Relaxed structures from a DFT study of the reaction B(C2H5)3(g) + H* → B(C2H5)2* + C2H6(g) (exchange with a surface group; the molecule's C atom bonds to the surface group's H atom, and the rest of the molecule stays on the surface) at a surface N adatom on H-covered InN(0001)-2×2 with N adatoms

They can include metastable forms and reference structures, such as a clean host or a free molecule. Learned potentials proposed many of the starting structures, and made any amorphous part.

A slab (B4C6F9H30In48N51), relaxed in r2SCAN+rVV10 with the first 45 atoms held:
148
Lattice="12.2549 0 0 -6.1275 10.6131 0 0 0 30" pbc="T T F"
F 3.507 1.156 6
F 9.5 2.459 6
F -0.753 3.46 6
F -2.62 4.693 6
F 3.373 5.997 6
F 5.375 6.998 6
F 3.507 8.231 6
F -2.754 9.535 6
F -0.753 10.536 6
B 4.085 0 6.457
B -2.042 3.538 6.457
B 4.085 7.075 6.457
H 10.213 0 6.987
H 1.021 1.769 6.987
H 7.149 1.769 6.987
H 4.085 3.538 6.987
H 1.021 5.307 6.987
H 7.149 5.307 6.987
H -2.043 7.075 6.987
H -5.106 8.844 6.987
H 1.021 8.844 6.987
N 4.085 0 7.997
N 10.213 0 7.997
N 1.021 1.769 7.997
N 7.149 1.769 7.997
N -2.042 3.538 7.997
N 4.085 3.538 7.997
N 1.021 5.307 7.997
N 7.149 5.307 7.997
N -2.043 7.075 7.997
N 4.085 7.075 7.997
N -5.106 8.844 7.997
N 1.021 8.844 7.997
In 2.042 0 8.685
In 8.17 0 8.685
In -1.021 1.769 8.685
In 5.106 1.769 8.685
In 2.042 3.538 8.685
In 8.17 3.538 8.685
In -1.021 5.307 8.685
In 5.106 5.307 8.685
In -4.085 7.075 8.685
In 2.042 7.075 8.685
In -1.021 8.844 8.685
In 5.106 8.844 8.685
N 8.177 0.003 10.838
N 5.107 1.777 10.832
N 11.233 1.755 10.847
N 8.165 3.516 10.84
N 2.044 3.558 10.839
N -1.007 5.314 10.842
N -4.08 7.095 10.829
N 2.036 7.052 10.849
N -1.022 8.841 10.848
N 5.108 8.85 10.832
N -4.087 10.608 10.849
N 5.089 5.298 10.85
In 4.094 0.014 11.548
In 1.028 1.778 11.524
In -2.036 3.544 11.524
In 7.151 5.306 11.485
In 4.084 7.093 11.548
In 1.028 8.832 11.525
In 7.128 1.76 11.566
In 4.086 3.518 11.573
In 1.01 5.306 11.609
In -2.035 7.068 11.553
In 7.128 8.853 11.566
In 4.095 10.598 11.572
N 7.164 5.31 13.603
N 4.11 0.033 13.717
N 1.039 1.796 13.657
N 7.107 1.751 13.723
N 4.095 3.496 13.735
N -2.036 3.552 13.686
N -2.039 7.065 13.708
N 4.096 7.12 13.719
N 1.038 8.821 13.657
N 7.109 8.86 13.725
N 4.107 10.584 13.732
N 0.988 5.305 13.799
In -0.998 1.774 14.348
In 8.151 3.545 14.326
In 5.133 5.31 14.305
In 8.147 7.069 14.34
In 2.042 0.024 14.357
In 2.056 3.521 14.438
In 2.058 7.092 14.429
In -0.996 8.848 14.354
In 2.038 10.589 14.365
In -1.081 5.305 14.5
In 5.109 1.765 14.573
In 5.109 8.847 14.57
N 8.13 3.556 16.438
N 5.191 5.31 16.388
N 2.034 0.074 16.474
N -0.954 1.782 16.462
N 8.126 7.056 16.452
N -0.952 8.839 16.469
N 2.031 10.54 16.479
N 2.06 3.541 16.604
N 2.06 7.071 16.596
N -1.147 5.308 16.8
N 5.118 1.765 16.885
N 5.12 8.859 16.881
In 0.982 5.305 17.134
In 7.163 5.302 17.236
In 10.146 0.145 17.303
In 7.312 1.748 17.296
In 1.022 1.766 17.329
In 10.1 3.378 17.278
In -2.154 7.242 17.28
In 1.026 8.844 17.337
In -4.943 8.87 17.302
In -2.108 10.478 17.31
In 4.098 3.709 17.362
In 4.102 6.922 17.353
N 9.187 1.765 18.538
N -3.068 8.857 18.542
N 3.963 5.328 18.906
H 7.16 5.28 18.998
H 0.873 1.672 19.071
H 1.3 6.15 19.145
H 0.906 8.93 19.081
H 1.46 4.307 19.164
H 4.934 5.332 19.234
H 9.192 1.772 19.557
H -3.066 8.85 19.561
C 1.501 5.241 19.761
H 4.296 2.723 19.931
H 2.83 7.675 20.119
B 3.087 5.439 20.21
H 5.338 7.364 20.159
H 2.583 2.553 20.334
H -0.592 5.096 20.432
C 3.557 2.847 20.738
C 0.424 5.167 20.835
C 3.288 6.95 20.815
C 4.732 7.38 21.077
C 3.548 4.279 21.271
H 3.825 2.107 21.499
H 0.586 4.29 21.466
H 0.463 6.049 21.476
H 4.804 8.395 21.478
H 4.554 4.515 21.645
H 2.719 7.06 21.748
H 5.231 6.715 21.787
H 2.9 4.321 22.156

A slab (B4C6F9H30In48N51), relaxed in r2SCAN+rVV10 with the first 45 atoms held:
148
Lattice="12.2549 0 0 -6.1275 10.6131 0 0 0 30" pbc="T T F"
F 3.507 1.156 6
F 9.5 2.459 6
F -0.753 3.46 6
F -2.62 4.693 6
F 3.373 5.997 6
F 5.375 6.998 6
F 3.507 8.231 6
F -2.754 9.535 6
F -0.753 10.536 6
B 4.085 0 6.457
B -2.042 3.538 6.457
B 4.085 7.075 6.457
H 10.213 0 6.987
H 1.021 1.769 6.987
H 7.149 1.769 6.987
H 4.085 3.538 6.987
H 1.021 5.307 6.987
H 7.149 5.307 6.987
H -2.043 7.075 6.987
H -5.106 8.844 6.987
H 1.021 8.844 6.987
N 4.085 0 7.997
N 10.213 0 7.997
N 1.021 1.769 7.997
N 7.149 1.769 7.997
N -2.042 3.538 7.997
N 4.085 3.538 7.997
N 1.021 5.307 7.997
N 7.149 5.307 7.997
N -2.043 7.075 7.997
N 4.085 7.075 7.997
N -5.106 8.844 7.997
N 1.021 8.844 7.997
In 2.042 0 8.685
In 8.17 0 8.685
In -1.021 1.769 8.685
In 5.106 1.769 8.685
In 2.042 3.538 8.685
In 8.17 3.538 8.685
In -1.021 5.307 8.685
In 5.106 5.307 8.685
In -4.085 7.075 8.685
In 2.042 7.075 8.685
In -1.021 8.844 8.685
In 5.106 8.844 8.685
N 8.177 0.003 10.838
N 5.107 1.777 10.832
N 11.232 1.754 10.846
N 8.164 3.515 10.839
N 2.044 3.559 10.839
N -1.008 5.314 10.842
N 5.089 5.298 10.849
N -4.081 7.095 10.829
N 2.036 7.052 10.849
N -1.022 8.842 10.847
N 5.107 8.85 10.832
N -4.086 10.608 10.849
In 4.094 0.014 11.548
In 1.027 1.778 11.523
In -2.037 3.543 11.524
In 7.15 5.305 11.486
In 4.085 7.092 11.549
In 1.028 8.832 11.525
In 7.128 1.76 11.567
In 4.086 3.519 11.573
In 1.01 5.307 11.61
In -2.036 7.069 11.552
In 7.128 8.853 11.566
In 4.094 10.598 11.574
N 7.162 5.309 13.604
N 4.111 0.033 13.717
N 1.038 1.796 13.655
N 7.107 1.751 13.726
N 4.097 3.496 13.733
N -2.038 3.551 13.687
N -2.04 7.066 13.705
N 4.097 7.119 13.72
N 1.039 8.821 13.657
N 7.108 8.861 13.724
N 4.106 10.584 13.733
N 0.987 5.307 13.798
In 8.15 3.545 14.329
In 5.132 5.31 14.312
In 8.147 7.069 14.338
In 2.042 0.025 14.356
In -0.997 1.774 14.351
In 2.057 3.521 14.432
In 2.059 7.094 14.431
In -0.996 8.848 14.354
In 2.037 10.589 14.368
In -1.083 5.305 14.496
In 5.108 1.765 14.575
In 5.109 8.847 14.571
N 8.128 3.556 16.441
N 5.189 5.309 16.394
N 8.124 7.056 16.449
N 2.035 0.076 16.471
N -0.951 1.782 16.466
N -0.95 8.838 16.469
N 2.031 10.539 16.482
N 2.06 3.544 16.593
N 2.06 7.073 16.598
N -1.152 5.308 16.794
N 5.117 1.764 16.891
N 5.12 8.859 16.881
In 0.977 5.309 17.12
In 7.162 5.304 17.238
In 10.147 0.143 17.306
In 7.312 1.747 17.299
In 1.027 1.771 17.328
In 10.1 3.378 17.279
In -2.156 7.241 17.277
In 1.026 8.843 17.342
In -4.943 8.872 17.295
In -2.108 10.476 17.309
In 4.093 3.709 17.365
In 4.1 6.922 17.365
N 9.189 1.765 18.539
N -3.07 8.856 18.538
N 3.942 5.318 18.912
H 7.159 5.294 19.001
H 0.913 1.695 19.074
H 1.511 4.354 19.078
H 0.896 8.932 19.084
H 1.17 6.17 19.185
H 4.904 5.324 19.266
H 9.194 1.773 19.558
H -3.068 8.852 19.557
C 1.458 5.245 19.738
H 3.113 7.723 19.799
H 4.273 2.799 20.118
B 3.036 5.507 20.194
H -0.618 4.842 20.347
H 2.556 2.646 20.495
C 3.292 7.055 20.669
C 0.383 4.954 20.78
C 3.52 2.97 20.901
H 4.365 7.16 20.898
H 0.615 4.025 21.304
C 3.495 4.434 21.339
H 0.335 5.747 21.525
H 1.421 7.683 21.583
H 3.771 2.285 21.716
H 4.495 4.712 21.701
C 2.479 7.595 21.843
H 2.84 4.527 22.215
H 2.811 8.587 22.164
H 2.552 6.931 22.708

A slab (B4C6F9H30In48N51), relaxed in r2SCAN+rVV10 with the first 45 atoms held:
148
Lattice="12.2549 0 0 -6.1275 10.6131 0 0 0 30" pbc="T T F"
F 3.507 1.156 6
F 9.5 2.459 6
F -0.753 3.46 6
F -2.62 4.693 6
F 3.373 5.997 6
F 5.375 6.998 6
F 3.507 8.231 6
F -2.754 9.535 6
F -0.753 10.536 6
B 4.085 0 6.457
B -2.042 3.538 6.457
B 4.085 7.075 6.457
H 10.213 0 6.987
H 1.021 1.769 6.987
H 7.149 1.769 6.987
H 4.085 3.538 6.987
H 1.021 5.307 6.987
H 7.149 5.307 6.987
H -2.043 7.075 6.987
H -5.106 8.844 6.987
H 1.021 8.844 6.987
N 4.085 0 7.997
N 10.213 0 7.997
N 1.021 1.769 7.997
N 7.149 1.769 7.997
N -2.042 3.538 7.997
N 4.085 3.538 7.997
N 1.021 5.307 7.997
N 7.149 5.307 7.997
N -2.043 7.075 7.997
N 4.085 7.075 7.997
N -5.106 8.844 7.997
N 1.021 8.844 7.997
In 2.042 0 8.685
In 8.17 0 8.685
In -1.021 1.769 8.685
In 5.106 1.769 8.685
In 2.042 3.538 8.685
In 8.17 3.538 8.685
In -1.021 5.307 8.685
In 5.106 5.307 8.685
In -4.085 7.075 8.685
In 2.042 7.075 8.685
In -1.021 8.844 8.685
In 5.106 8.844 8.685
N 8.177 0.002 10.839
N 5.106 1.777 10.831
N 11.233 1.755 10.845
N 8.165 3.518 10.839
N 2.044 3.559 10.84
N -1.006 5.315 10.844
N -4.08 7.095 10.828
N -1.021 8.841 10.847
N 5.107 8.847 10.832
N -4.087 10.606 10.849
N 5.088 5.3 10.851
N 2.036 7.052 10.85
In 4.095 0.013 11.548
In 1.028 1.777 11.521
In -2.037 3.543 11.524
In 7.15 5.307 11.488
In 1.027 8.831 11.527
In 7.127 1.762 11.561
In 4.087 3.519 11.573
In 1.011 5.307 11.612
In -2.036 7.069 11.553
In 4.082 7.092 11.554
In 7.128 8.85 11.567
In 4.098 10.597 11.568
N 7.161 5.312 13.605
N 4.112 0.03 13.716
N 1.04 1.791 13.652
N 7.106 1.756 13.716
N -2.038 3.549 13.685
N 4.099 3.496 13.734
N -2.039 7.066 13.709
N 4.089 7.12 13.727
N 1.039 8.822 13.66
N 7.107 8.856 13.725
N 4.115 10.583 13.727
N 0.99 5.306 13.807
In 8.149 3.547 14.327
In 5.131 5.311 14.313
In 8.148 7.068 14.346
In 2.044 10.598 14.348
In 2.043 0.02 14.354
In -0.995 1.773 14.35
In 2.058 3.513 14.427
In 2.054 7.097 14.442
In -0.995 8.848 14.359
In -1.086 5.303 14.496
In 5.11 1.762 14.572
In 5.109 8.846 14.575
N 8.129 3.563 16.439
N 5.184 5.315 16.397
N 2.036 0.066 16.468
N -0.946 1.784 16.465
N 8.132 7.053 16.458
N -0.947 8.838 16.477
N 2.045 10.559 16.454
N 2.059 3.531 16.592
N 2.04 7.08 16.628
N -1.143 5.306 16.793
N 5.119 1.762 16.878
N 5.116 8.854 16.887
In 0.983 5.298 17.098
In 7.158 5.305 17.244
In 10.15 0.147 17.302
In 1.028 1.757 17.334
In 7.314 1.751 17.292
In 10.101 3.378 17.277
In -2.148 7.24 17.289
In -4.941 8.867 17.304
In 1.031 8.883 17.336
In -2.109 10.478 17.314
In 4.093 3.702 17.361
In 4.089 6.919 17.371
N 9.188 1.766 18.535
N -3.066 8.857 18.545
N 3.901 5.307 18.894
H 1.383 4.304 19.041
H 7.143 5.286 19.005
H 0.919 1.611 19.072
H 0.971 9.147 19.064
H 4.87 5.325 19.23
H 0.571 6.834 19.276
H 9.189 1.771 19.554
H -3.065 8.853 19.564
H 4.505 2.727 19.849
H -0.63 5.643 19.817
C 1.456 4.924 19.968
C 0.385 6.022 19.992
H 5.175 7.392 20.134
B 3.048 5.335 20.235
H 2.644 7.556 20.17
H 2.821 2.447 20.321
C 3.793 2.795 20.688
H 1.148 4.172 20.706
C 3.169 6.854 20.842
H 0.383 6.518 20.964
C 4.587 7.381 21.065
C 3.718 4.22 21.241
H 4.142 2.063 21.423
H 4.601 8.405 21.449
H 4.732 4.526 21.534
H 5.144 6.761 21.771
H 2.625 6.919 21.795
H 3.139 4.201 22.174

A slab (B4C4F9H24In48N51), relaxed in r2SCAN+rVV10 with the first 45 atoms held:
140
Lattice="12.2549 0 0 -6.1275 10.6131 0 0 0 30" pbc="T T F"
F 3.507 1.156 6
F 9.5 2.459 6
F -0.753 3.46 6
F -2.62 4.693 6
F 3.373 5.997 6
F 5.375 6.998 6
F 3.507 8.231 6
F -2.754 9.535 6
F -0.753 10.536 6
B 4.085 0 6.457
B -2.042 3.538 6.457
B 4.085 7.075 6.457
H 10.213 0 6.987
H 1.021 1.769 6.987
H 7.149 1.769 6.987
H 4.085 3.538 6.987
H 1.021 5.307 6.987
H 7.149 5.307 6.987
H -2.043 7.075 6.987
H -5.106 8.844 6.987
H 1.021 8.844 6.987
N 4.085 0 7.997
N 10.213 0 7.997
N 1.021 1.769 7.997
N 7.149 1.769 7.997
N -2.042 3.538 7.997
N 4.085 3.538 7.997
N 1.021 5.307 7.997
N 7.149 5.307 7.997
N -2.043 7.075 7.997
N 4.085 7.075 7.997
N -5.106 8.844 7.997
N 1.021 8.844 7.997
In 2.042 0 8.685
In 8.17 0 8.685
In -1.021 1.769 8.685
In 5.106 1.769 8.685
In 2.042 3.538 8.685
In 8.17 3.538 8.685
In -1.021 5.307 8.685
In 5.106 5.307 8.685
In -4.085 7.075 8.685
In 2.042 7.075 8.685
In -1.021 8.844 8.685
In 5.106 8.844 8.685
N 8.176 0.013 10.835
N 5.11 1.779 10.835
N 11.222 1.761 10.846
N 8.167 3.523 10.846
N 2.05 3.551 10.837
N -1.015 5.315 10.835
N 5.093 5.297 10.848
N -4.078 7.086 10.835
N 2.041 7.059 10.848
N -1.032 8.836 10.846
N 5.109 8.851 10.834
N -4.086 10.599 10.846
In 4.095 0.014 11.544
In 1.021 1.768 11.504
In -2.035 3.552 11.544
In 7.147 5.305 11.507
In 4.093 7.089 11.549
In 1.021 8.842 11.507
In 7.131 1.769 11.574
In 4.092 3.523 11.579
In 1.005 5.306 11.579
In -2.034 7.061 11.572
In 7.131 8.843 11.569
In 4.092 10.599 11.57
N 1.022 1.77 13.629
N 7.148 5.308 13.631
N 1.024 8.845 13.632
N 4.11 0.036 13.714
N 7.112 1.769 13.737
N 4.098 3.507 13.745
N -2.024 3.575 13.714
N 0.987 5.304 13.744
N -2.026 7.046 13.733
N 4.106 7.112 13.72
N 7.114 8.842 13.727
N 4.1 10.584 13.73
In 2.039 0.016 14.344
In -1.004 1.774 14.347
In 2.027 3.513 14.372
In 8.163 3.558 14.355
In 5.127 5.313 14.359
In 2.038 7.096 14.359
In 8.158 7.057 14.362
In -1 8.849 14.354
In 2.032 10.594 14.365
In 5.107 1.766 14.568
In -1.027 5.307 14.566
In 5.109 8.849 14.564
N 2.026 0.043 16.456
N -0.968 1.776 16.462
N 2.007 3.478 16.501
N 8.148 3.587 16.472
N 5.165 5.313 16.478
N 8.142 7.026 16.478
N 2.022 7.131 16.478
N -0.965 8.85 16.471
N 2.014 10.566 16.482
N 5.107 1.777 16.906
N -1.019 5.313 16.887
N 5.115 8.859 16.869
In 10.136 0.148 17.296
In 1.012 1.742 17.299
In 7.319 1.774 17.303
In 10.137 3.401 17.3
In 4.001 3.696 17.28
In 1.194 5.316 17.277
In 7.153 5.304 17.303
In 4.019 6.957 17.314
In -2.123 7.223 17.298
In -4.94 8.849 17.293
In 1.018 8.847 17.304
In -2.123 10.475 17.3
N 9.201 1.775 18.549
N -3.064 8.85 18.547
N 3.1 5.375 18.593
H 0.982 1.632 19.05
H 7.145 5.295 19.062
H 1.014 8.829 19.064
H 0.313 4.337 19.501
H 9.206 1.774 19.569
H -3.067 8.85 19.566
H 5.227 7.261 19.722
H 3.709 8.203 19.697
B 2.985 5.341 20.007
C 4.38 7.607 20.33
H 2.347 3.215 20.353
C 0.612 4.46 20.553
C 2.114 4.216 20.738
H 0.321 5.47 20.856
C 3.643 6.437 20.963
H -0.001 3.749 21.114
H 4.796 8.298 21.067
H 4.319 5.897 21.641
H 2.851 6.811 21.626
H 2.329 4.195 21.812
